First-principles data

| Crystal | Space group | Case | Method | Remark | Result |
|---|---|---|---|---|---|
| amorphous InGaO_x (In/Ga = 3/1) | - | In atom (bonded to 5 O; 3.11 Å from the defect) at interstitial H (charge +1; as a hydroxyl; nearest metals In at 2.6 Å, Ga at 2.6 Å, Ga at 2.7 Å, In at 2.9 Å and In at 2.9 Å) | LAK on r²SCAN geometries | such values missed their lab check, which had only other elements; a learned potential made the glass | C_Q (e²qQ/h) of ¹¹⁵In -93 MHz |
| gaseous SiOF | - | name: fluorooxosilicon | binary-encounter-Bethe (BEB) theory on G0W0 levels//ωB97X-D3(BJ) | not checked against measurements | ionization rate constant K_iz for Maxwellian electrons at T_e = 2 eV 6.9e-17 m³/s; ionization rate constant K_iz for Maxwellian electrons at T_e = 3 eV 7.1e-16 m³/s; ionization rate constant K_iz for Maxwellian electrons at T_e = 5 eV 5.5e-15 m³/s; ionization rate constant K_iz for Maxwellian electrons at T_e = 10 eV 3.2e-14 m³/s |
| O-adsorbed cubic TaN(100) (θ = 5.2 O/nm², initially adsorbate-free surface) | - | reaction 1/2 O2(g) → O(surface), 0.77 nm² supercell | rev-vdW-DF2//r²SCAN+rVV10 | not checked against measurements; a rebuilt layer, which a real surface needn't reach; the starting surface has a lower form | mean energy change of the reaction on going from zero to this coverage -3.97 eV; ΔE_r averaged over the coverage interval starting at 2.6 nm⁻² and ending at this coverage -4.13 eV |
| the aqueous cleavage of the Si-As bond of SiF3-AsH2 (a cluster model of arsenic-doped silicon) by HF | - | 3 further explicit waters, etchant at 1 mol/L, associative path | r²SCAN-D4/SMD//B3LYP-D4 | this method missed its lab check | Gibbs free energy of the reactant complex relative to the separated reactants at 25 °C 35.8 kJ/mol; Gibbs free energy of the first intermediate (adduct) relative to the separated reactants at 25 °C 5.2 kJ/mol; ΔG(separated reactants → transition state 2) for forming the Si–O bond at 25 °C 40.5 kJ/mol; second-intermediate free energy referenced to the free reactants (adduct, 25 °C) 34.6 kJ/mol; G(TS3, Si-As breaking + H transfer) − G(separated reactants) at 25 °C 32.4 kJ/mol |
| amorphous multicomponent oxide with In, Ga and Zn cations in a mole ratio of 2:1:3 | - | Zn atom (bonded to 4 O; to 5 O without the defect; 2.00 Å from the defect) at an O vacancy holding one H (charge -1; as H on metal; the missing O was bonded to 1 In and 3 Zn; nearest metals In at 1.6 Å, Zn at 2.0 Å, Zn at 2.0 Å, Zn at 2.2 Å and Zn at 3.1 Å) | r2SCAN | such values missed their lab check; a learned potential made the glass; it may ionize in a larger cell; metals trap two of the electrons, and in HSE06 such forms are almost never as stable as charge +1 | C_Q(⁶⁷Zn) -21.2 MHz; η (EFG) 0.18 |
| Si(110), with one H on each top Si atom | - | ordered monolayer of the alkene C14H28 (Si-H* + R-CH=CH2 → Si-CH2CH2R*, R = dodecyl), 4.79 molecules per nm², 2 per cell | BEEF-vdW on rev-vdW-DF2 geometries | not checked against measurements | SAM formation energy per molecule vs the unfunctionalized surface and gas-phase precursor (negative if exothermic) -1.78 eV |
| Pt-substitutional Hf in freestanding ML 1T-PtSe₂ | - | - | dielectric-dependent range-separated hybrid r²SCAN | a charge is only barely stable; such values missed their lab check | (0/-1) level relative to the valence band maximum 2.38 eV; (0/-1) level's depth below the conduction band minimum 0.09 eV; (0/-1) charge transition level relative to the vacuum level -4.06 eV |
| amorphous InGaZnO4 with 6.9 OH per nm² | - | reaction OH* + NH3 → NH2* + H2O (surface group's replacement), 1.16 nm² cell | r²SCAN+rVV10 | one patch of a glass that a learned potential made | new Ga-N bond length in the product 1.84 Å |
| CoSi₂ | Fm3̄m | iron interstitial migration | optB86b-vdW on r²SCAN geometries | - | local magnetic moment on Fe in the transition state 1.25 Bohr magnetons |
| monoclinic HfO2 | P21/c | Al on Hf's site next to S on O's site, charge +3, at a 3-fold site of O, C1 symmetry, local vibrational mode: the 2nd highest of 2, mainly a stretch of O-S | r2SCAN | may lie within the host's longitudinal optical band | normalized kinetic energy distribution (KED) weight in the mode for a neighboring O atom 1.60 Å away from the defect's S 0.62; proportion of the vibrational mode's kinetic energy localised on the sulfur of the defect 0.26 |
| bare Ag(111) surface | - | ordered monolayer of the carboxylic acid C7H6O2 (R-COOH → RCOO* + ½ H2, R = phenyl) | BEEF-vdW on rev-vdW-DF2 geometries | not checked against measurements; a small difference, which magnifies errors | grafting energy per additional molecule between grafting densities of 3.47 and 3.97 nm⁻² (negative = favourable) -0.4 eV; grafting energy per additional molecule between grafting densities of 3.97 and 4.63 nm⁻² (negative = favourable) -0.9 eV |
| amorphous multicomponent oxide with In, Ga and Zn cations in a mole ratio of 10:1:1 | - | O atom (bonded to 4 In at 2.11 to 2.18 Å), defect-free, melt-quenched sample 6 | HSE06 on r²SCAN geometries | such values missed their lab check; a learned potential made the glass | ¹⁷O C_Q 2.08 MHz |
| α-cristobalite SiO2(101) with 4.9 single silanols per nm² | - | band of the symmetric C-H stretch of CH3 bonded to N (5 modes per cell) at the reacting site after the step La-O-H* + Hf(NMe2)4 → La-O-Hf(NMe2)3* + HNMe2 (earlier: LaCp3 binds at O-H and loses Cp as CpH, then H2O replaces the grafted group's Cp with OH, releasing CpH (twice)), 1.6 nm² cell | rev-vdW-DF2 | not checked against measurements; other bonds also changed, which the equation doesn't show; the product may have lower forms | integrated IR absorption intensity per cell, polarised along the surface normal 97 km/mol |
| ZrSSe/PtSe₂ heterobilayer (ZrSSe on top, ordered Se-Zr-S from the bottom) under interlayer sliding from AbC AcB to AbC BaC stacking | - | atomic planes listed from the bottom, A/B/C for anions, layers strained to share one in-plane unit cell | rev-vdW-DF2 | not checked against measurements; sensitive to the choice of valence shells | interlayer binding energy per unit area for the AbC BaC stacking 20.38 meV/Å^2; energy barrier to interlayer sliding away from AbC BaC stacking 26.85 meV per unit cell; sliding energy barrier per unit area, starting from AbC BaC stacking 2.249 meV/Å^2; energy barrier to interlayer sliding away from AbC AcB stacking 9.84 meV per unit cell; interlayer shear strength τ_s out of AbC BaC stacking 454 MPa |
| (0001) slab in vacuum with 6 cation layers cleaved from bulk wurtzite AlN (space group P6_3mc) | - | 4 each of F⁻ and H⁺ adsorbed on the positive and negative surfaces, respectively, per 2×2 cell of 33 Å² | r²SCAN+rVV10 | not checked against measurements; unsure, as the film's gap is nearly or fully closed in r2SCAN+rVV10; includes the effect of the field from its faces' net charge; the bare film is only metastable | HF uptake energy of the bare film, normalised to the number of charge pairs placed on its faces (negative if favourable) -3.988 eV |
| TiB₂ | P6/mmm | tantalum impurity atoms dissolved, chemical-potential range limited by precipitation of the pure elements or by vacancies forming spontaneously, without other compounds as competing phases | r2SCAN | this method missed its lab check; may not be converged with the cell's size; this route is in doubt | activation energy for Ti-vacancy-mediated diffusion at equilibrium under Ti-rich conditions, referenced to the most stable site 12.57 eV; Q (V_Ti mechanism, equilibrium, B-rich, from the most stable site) 9.21 eV |